{"compound": "NiS2", "space_group": "P2_1/c, no. 14", "method": "r2SCAN+rVV10", "layer thickness between outermost nuclei [Å]": 1.17, "layer spacing in the crystal [Å]": 3.55, "shortest contact between layers [Å]": 3.07}